DFT results

BiPS4 (#73), O dopant on a S site, 16f lattice site located at 0.24, 0.17, 0.09 by HSE06 hybrid DFT => E(2+/0) - E_VBM 0.97 eV, E_CBM - E(2+/0) 1.32 eV
russellite Bi2WO6, Pb dopant on a Bi site, site at 0.02 0.08 0, multiplicity 4, Wyckoff letter a by r²SCAN with HSE06 band edges => E(+/-) - E_VBM 1.15 eV, E_CBM - E(+/-) 2.21 eV